formula & symmetry & system & functional & remark & volume [Å³/atom] \\
\hline
KAu$_2$PSe$_4$ & I222 & at 3 GPa & SevenNet-l3i5 (machine-learned potential) & doubtful: it relaxed to a cell whose proportions differ from the given one's by over 8% & 25.2 \\
Cs2VI3F & Immm & - & HSEsol & - & 35.5 \\